triclinic Sn$_{2}$Ge$_{7}$CSi$_{2}$ (#1) was studied in r²SCAN (remark: doubtful: the cell and its end members may not have kept one structure), where its excess enthalpy over a mechanical mixture of Cm SnGe$_{4}$Si and Cm SnC$_{4}$Si equals 73.98 meV/atom.